Calculated properties

[r²SCAN ΔSCF on r²SCAN+rVV10 geometries] hydroxylated α-Al2O3(0001) termination with 15.3 μ-OH/nm², O atom (in C2H6AlO; bonded to C and Al; accepting an H bond from O) of the adsorbed product of the step O-AlMe2* + H2O2 → O-AlMe(OMe)* + H2O (earlier: AlMe3 monomer binds at O-H and loses Me as CH4), 0.73 nm⁻² coverage (remark: its lab check passed, but had no case like this; the product may have lower forms): O 1s core ionization energy (relative to the vacuum level of the surface with no adsorbate, calibrated using one experimental peak) = 535.45 eV, O 1s core-level shift with respect to the substrate line = 1.21 eV, initial-state contribution to the O 1s core-level shift relative to the substrate peak = 0.50 eV, relaxation contribution to the O 1s chemical shift with respect to the substrate peak = 0.71 eV
[r2SCAN] zirconium orthosilicate (space group I41/amd), As diffusing interstitially, path: the lowest for long-range travel along one line, charge +3 (remark: a rival form or path lies close; not checked against measurements): ΔV_m (> 0 if the migration barrier rises under compression) = -0.4 Å^3, slope of migration energy vs. tensile biaxial strain in the (001) plane = 41 meV/%, strain derivative of the migration barrier for uniaxial stress along [100] (tensile strain positive) = 20 meV/%
[r2SCAN] H at an interstitial site in amorphous In-Ga-Zn oxide (In:Ga:Zn = 1:1:4 at. ratio), mean over samples, Fermi level at the conduction band minimum, against ½H2 (remark: a learned potential made the glass; the activation energy is too high, to judge by measurements): sum of the lowest formation energy and the long-range migration barrier, charge +1 = 0.01 eV
[r²SCAN+rVV10] isolated Mn adatom on H-passivated Si(111) with one H per top-layer Si atom, not restricted to non-reactive adsorption (remark: this method missed its lab check; an atom lies within the surface; it reacts with the surface, and a lower structure may well be missing): adatom binding energy E_b, free-atom reference (positive = bound) = 1.64 eV
[optB88-vdW//rev-vdW-DF2] reaction HfI4* + Si* → HfI3* + SiI* on Si-terminated HfSi(210) (axes b < c < a) (remark: this method puts whole depositions too far uphill): ΔE of reaction with adsorbates at infinite separation = 0.38 eV
[r2SCAN] trigonal LN, In(Nb) center (remark: this charge state isn't settled): net atomic charge of In from Bader analysis, defect charge state +4 = 2.00 e, net atomic charge of In from Bader analysis, defect charge state +3 = 1.98 e, net atomic charge of In from Bader analysis, defect charge state +1 = 2.02 e
[r²SCAN+rVV10] a (101) superlattice of rutile TiO2 and ZrO2, 1 and 3 cation planes in turn, stress-free, space group Pc, the ideal rutile cell's axes (remark: not checked against measurements): lattice parameter a = 4.786 angstrom, b-axis length = 4.802 angstrom, lattice parameter c = 3.186 angstrom, V/f.u. = 36.61 Å^3, largest cell-angle deviation Δθ_max from 90° = 0.3 °
[r2SCAN] RuO2 (space group P42/mnm), Cl migration by the interstitial mechanism, at rest Cl takes a site of O and pushes that atom out (remark: not checked against measurements; run without spin, though r2SCAN would give the crystal moments; an unconverged hop may be higher; reaching this path from the most stable site may cost more): classical migration barrier in the [001] direction (no zero-point correction) = 0.99 eV, migration energy E_m along [001] including zero-point energy = 0.97 eV
[ωB97M-V without VV10//ωB97X-D3(BJ)] gaseous Fe(CO)3(thf), name: tricarbonyl(tetrahydrofuran)iron (remark: not checked against measurements): mean electronic polarisability at zero frequency = 19.3 Å^3
[rev-vdW-DF2] 5L WS2 with AbA/CaC/BcB/CbC/BaB stacking, stacking notation starts at the bottom, capitals mark anions (remark: not checked against measurements; this method probably binds layers somewhat too strongly): interlayer adhesion energy per interface = 22.62 meV Å⁻²
[HSE06 on r²SCAN+rVV10 geometries] substrate-free ZrO2 film 6 cation layers thick, cut parallel to the (100) plane of the cubic Fm-3m crystal, 26 Å² surface cell, 2 H2O added to each of the top and bottom faces (remark: not checked against measurements; the film left that phase as it relaxed, and what it became depends on the search): slab energy in excess of the bulk crystal and free H2O at 0 K, divided by the total area of both surfaces = -0.316 J m⁻², E_form from bulk monoclinic P21/c and free molecular H2O at 0 K = 85.1 meV per cation
[HSE06] monoclinic hafnia (space group P21/c), nearest-neighbor Ti(Hf)–N(i) pair, total magnetic moment 0 μB for q = +1 and 1 μB for q = 0, metastable configuration at q = 0 (remark: one charge is never the lowest (negative U); the host also self-traps holes; such barriers missed their lab check, and real ones can be far lower): height of the crossing point above the initial-state minimum in the configuration coordinate diagram, hole capture at q = 0 = 2.03 eV, hole capture barrier from Marcus theory (initial charge state 0) = 1.82 eV
[transition-state theory with Eckart tunneling on CCSD(T)//ωB97X-D3(BJ)] gas-phase formation of SnH2(CH3)2 and AlH2(CH3) from SnH(CH3)3 and AlH3 via ligand exchange (remark: not checked against measurements; its basis overbinds saddles with such heavy atoms, so the barrier is probably too low): log₁₀[k_∞(100 °C)/(cm³ molec⁻¹ s⁻¹)] = -18.1, log₁₀[k_∞(200 °C)/(cm³ molec⁻¹ s⁻¹)] = -17.2, log₁₀[k_∞(300 °C)/(cm³ molec⁻¹ s⁻¹)] = -16.5, log₁₀[k_∞(400 °C)/(cm³ molec⁻¹ s⁻¹)] = -16.1
[r²SCAN+rVV10] non-crystalline GeS2, reaction Ge-S + NH3 → Ge-NH2 + H-S of one molecule with one Ge-S bond, lowest among the bonds of this kind examined (remark: barely checked against measurements; a learned potential made the glass; probably about 0.2 eV too low, to judge by coupled cluster on molecules; the attacked bond doesn't fully break): E_TS (vs. free gas + empty glass) = -0.29 eV
[HSE06-D3(BJ)//r²SCAN+rVV10 with a CCSD(T) cluster correction] dried amorphous SiO2, with strained, exposed Si and 1.4 free OH per nm², reaction O-H* + InMe3 → O-InMe2* + CH4 (first ligand exchange), computational cell spanning 1.45 nm^2 (remark: not checked against measurements; may bind too strongly, as part of the slab is held; one patch of a glass that a learned potential made): E(pre-reaction complex) − E(surface) − E(gas-phase reactant) = -0.93 eV
[r²SCAN on r²SCAN+rVV10 geometries] bare β-Si3N4(0001), surface Si atom (bonded to 3 N, and to F of the adsorbate; 0.2 Å below the adsorbate-free surface's top heavy atom) beside reacted hexafluorobutadiene (split into C2F3 (on N and Si), C2F2 (on N and Si) and F (on Si)), coverage 0.67 per nm² (remark: the surface is metastable, as it has a lower form; other products may be lower): Bader atomic charge q(Si) in the electronic ground state = 3.13 e, final-state Bader charge of Si, including the core-hole charge = 3.16 e
[RPBE//rev-vdW-DF2] TiI4 adsorbed on Al-terminated γ-TiAl(110) precovered with 8.8 CH3 per nm², periodic surface cell of 1.37 square nanometres (remark: the same calculation in rev-vdW-DF2 missed its lab check on clean surfaces; the surface itself rearranges; may include the slab's own magnetism; the layer rearranges into a lower form than its reference; the layer has a lower arrangement that the search missed; the search may have missed a lower arrangement of the layer; may include a further rebuilding of the surface; the layer is metastable): surface binding energy of the adsorbate, E_b (negative if bound) = 0.35 eV
[RPBE//rev-vdW-DF2] N2O(a) → N2(a) + O(a) on the Mo(110) surface with a preadsorbed oxygen density of 10.7 atoms/nm², periodic surface cell of 1.12 square nanometres (remark: the layer rearranges into a higher form than its reference, and a lower one may exist; an adsorbed state may be short-lived; it may split as it lands; the layer has a lower arrangement that the search missed): E_TS − E_IS, with the adsorbed reactant as initial state = 0.13 eV
[r²SCAN ΔSCF on HSE06 geometries] SiO2/4H-SiC stack with (0001) and (000-1) interfaces (model 4), C atom (bonded to 1 N at 1.43 Å and 3 C at 1.64 to 1.69 Å; bonded to the added N; 0.9 Å into the 4H-SiC from the interface at the Si face (0001) of 4H-SiC) at a regular C-C bond with added NH (charge 0; 0.1 Å into the 4H-SiC from the interface at the Si face (0001) of 4H-SiC) in a stack (remark: atoms' shifts narrowly missed their lab check; one small model of the interface; a bond of the stack has broken; the named bond stays whole, and another breaks): C 1s XPS chemical shift from the mean binding energy in the defect-free 4H-SiC interior = 3.63 eV
[HISS] oxygen-vacancy–sulfur complex near the interface of an amorphous HfO2 film on amorphous In2O3, 2.0 angstroms inside the HfO2 (amorphous) from interface 1 (remark: one site in one model; a lower state of another sort isn't counted; a lower structure may be missing; includes a wider rearrangement of the stack; not checked against measurements): energy of the passivation reaction exchanging atoms with orthorhombic S8 (negative if exothermic), Fermi energy at mid-gap of amorphous In2O3 = -4.06 eV, passivation reaction energy ΔE (reactant H2S, product H2, negative if exothermic), E_F at amorphous In2O3 midgap = -3.56 eV
[HSE06] c-boron nitride, nearest-neighbor C(N)–C(N) pair, charge +1, spin 1/2, about C2v symmetry, nucleus: N with 4 B at 1.54 to 1.57 Å, 2.43 Å from the atom with the most spin, mean of 2 alike: ¹⁴N HFC principal value A_ii (lowest in magnitude) = 6.21 MHz, ¹⁴N A-tensor eigenvalue of intermediate magnitude = 6.81 MHz, largest-magnitude principal value of the ¹⁴N hyperfine tensor = 20.2 MHz, core contribution to A_iso(¹⁴N) = -4.65 MHz
[TASK on r²SCAN+rVV10 geometries] TaN/o-Hf0.5Zr0.5O2/TaN stack in short circuit ((001)-oriented Pca2_1 film, Ta-terminated (111) electrodes), 8 cation planes thick, ordered alloy, rock-salt TaN strained to fit the film, abrupt single-domain model, polarization counted from cubic fluorite, with 1/2 H added for each outermost cation at its top interface, at the bottom electrode (remark: the same calculation in r2SCAN+rVV10 missed its lab check; an electrode reconstructed; includes any change in the interface's bonding): n-type SBH difference between polarization states (away from minus toward the electrode) = -0.88 eV
[rev-vdW-DF2] bare MgO(100), ordered monolayer of the phosphonic acid C8H19O3P (R-PO(OH)2 → RPO3H* + H*, R = octyl, H* on a surface anion), 4.55 molecules per nm², 2 per cell (remark: protons moved, so the layer isn't quite the equation's product; the molecules pull a cation off the surface, and may etch it): number of tail bonds in the gauche conformation = 0 per cell, average number of bonds to the surface = 3.5 per molecule, avg. bond length, adsorbate O to substrate Mg = 2.11 angstrom
[LC-ωPBE-D3(BJ)/SMD//B3LYP-D4] the aqueous oxidation of the Si-H bond of Si(SiH3)3-H (a cluster model of silicon) by HO2⁻, no further explicit waters, etchant at 1 mol/L, multistep oxidation (remark: this method missed its lab check; with so few waters the separated reactants lie too high, so the etchant seems too reactive): free energy of the pre-reaction complex with respect to the isolated reactants at 25 °C = 26.6 kJ/mol, ΔG of the adduct intermediate with respect to the separate reactants at 25 °C = 5.1 kJ/mol, Gibbs free energy change from the free reactants to the second transition state (H–O bond forms as the Si–H and O–O bonds break) at 25 °C = 94.0 kJ/mol, ΔG of the product complex vs. separated reactants (25 °C) = -416.7 kJ/mol
[rev-vdW-DF2] adsorbate-free θ-phase TaN(0001) with Ta as the top layer, ordered monolayer of the thiol C12H26S (R-SH → RS* + ½ H2, R = dodecyl), coverage 4.48 molecules nm⁻², 1 per surface cell (remark: not checked against measurements): substrate work function before coating = 5.31 eV
[rev-vdW-DF2 on r²SCAN+rVV10 geometries] amorphous Ta3N5, one Ar atom, at one cell's bottleneck, in a ring of 5 Ta and 5 N atoms, centred 0.77 Å from the nearest atom of the undisturbed glass, closest contact Ar to N 2.65 Å (remark: not checked against measurements; a learned potential made the glass; bonds of the glass change; a lower path may be missing): permeation activation energy E_P (maximum along the most favorable pathway through the glass, measured from the free gas) = 6.08 eV, activation energy for diffusion, from the most stable site to the top of the easiest path through the glass = 4.60 eV
[HSE06-D3(BJ)//r²SCAN+rVV10] OH-terminated amorphous InGaZnO4 (6.9 OH nm⁻²), reaction O-H* + HfCp(NMe2)3 → O-Hf(C5H5)(NMe2)2* + HNMe2 (first ligand exchange), computational cell spanning 1.16 nm^2 (remark: r2SCAN+rVV10 missed its lab check on barriers; a barrierless path may exist; a higher saddle may lie on the way; one patch of a glass that a learned potential made): E_act (adsorbed reactants → TS) = 1.24 eV, E_TS relative to the separated reactants = -1.25 eV, back-reaction barrier from the surface-bound products = 0.99 eV, overall kinetic barrier (largest E_later − E_earlier over all pairs of states, counting desorption) = 1.24 eV
[rev-vdW-DF2] clean aluminum (111) surface, ordered monolayer of the alkyne C8H6 (R-C≡CH → RCC* + ½ H2, R = phenyl), coverage 4.15 molecules nm⁻², 2 per surface cell (remark: this kind of calculation missed its lab check): d_SAM (top uncoated-surface atom to top adsorbate atom, excl. H) = 5.8 angstrom
[rev-vdW-DF2//r²SCAN+rVV10] wurtzite-structure ZnO(10-10) fluorinated with 11.9 F/nm², etch step *ZnF + HF(g) → *ZnF-F + H (on 1 O), where F is shared with Zn and Zn (HF splitting its H-F bond), Zn site with starting neighbours O 1.88 Å, O 1.93 Å, O 1.99 Å, F 2.05 Å, cell area 1.34 nm² (remark: not checked against measurements; a higher saddle may lie on the way; the saddle covers only a later part of the step; the saddle covers only part of the step; the surface is metastable, as it has a lower form): E_a,rev = 0.12 eV
[LAK on r²SCAN geometries] amorphous indium zinc oxide with an atomic In:Zn ratio of 1:3, O atom (neighbours Zn at 1.97 Å (which has 4 O), Zn at 2.00 Å (4 O), Zn at 2.03 Å (4 O), Zn at 2.15 Å (4 O); 2.53 Å from the defect) at an O vacancy (charge +2; the missing O was bonded to 4 Zn; nearest metals Zn at 2.2 Å, Zn at 2.4 Å, Zn at 2.5 Å, Zn at 2.8 Å and Zn at 3.5 Å) (remark: such values missed their lab check; a learned potential made the glass): C_Q (e²qQ/h) of ¹⁷O = -1.96 MHz, EFG asymmetry parameter η = 0.67
[r²SCAN+rVV10] (benzene)(1,3-cyclohexadiene)ruthenium adsorbed on bare Cu2O(111), molecular adsorption, coverage 0.81 nm⁻² (remark: partly dissociated, with a bond stretched by over 18%; the surface is metastable, as it has a lower form): adsorbate strain energy (distortion/interaction analysis) = 3.30 eV, ΔE_int of the deformed adsorbate and slab = -6.28 eV
[PBEsol ΔSCF on HSE06 geometries] HfO2/SiO2 bilayer on (110) silicon, O atom (bonded to 4 Hf at 2.10 to 2.38 Å; 2.7 Å from the defect's centre; 4.2 Å into the amorphous HfO2 from the SiO2/HfO2 interface nearest the channel's lower face) at an O vacancy (charge 0; 4.8 Å into the amorphous HfO2 from the SiO2/HfO2 interface nearest the channel's upper face) in a stack (remark: atoms' shifts narrowly missed their lab check; one small model of the interface): O 1s chemical shift due to final-state effects, relative to the same atom in the defect-free system = -0.15 eV